Within rev-vdW-DF2, acetone adsorbed on Ir(111), with a quarter layer of O in fcc hollows (2×2) (0.98 intact molecules per nm²) is found to have a shortest adsorbate–surface O–Ir distance of 2.13 Å.